DFT results

Formula	Symmetry	Case	Theory	Average outward displacement of the defect's nearest neighbors [angstrom]	Largest displacement magnitude among host-lattice atoms [angstrom]
MgCr$_2$O$_4$ (magnesium chromite)	I4$_1$/amd	neutral oxygen vacancy, 28-atom supercell	r²SCAN	-0.037	0.056
CdO (cadmium(II) oxide)	Fm$\bar{3}$m	neutral cadmium vacancy, 32-atom supercell	GGA-PBEsol	0.172	0.172
Ge$_3$Si$_2$Sn	P3m1	neutral silicon vacancy (site 2 of 2), 24-atom supercell	GGA-PBEsol	-0.245	0.476
rhombohedral Sb2Se3	R-3m	neutral Se vacancy (3-fold site), 35-atom cell	PBE+D3(BJ)	-0.133	0.155